Computed values

| Crystal | Space group | Case | Theory | Density of states within about 0.2 eV of the Fermi energy [states/eV per atom] | Total energy per atom referenced to zero strain [meV atom⁻¹] | σ_uniaxial (tensile > 0) [GPa] |
|---|---|---|---|---|---|---|
| ZrTa2TiSi4 | Pmm2 | +1.5% uniaxial strain along [010] | PBE | 0.553 | 1.360 | 1.538 |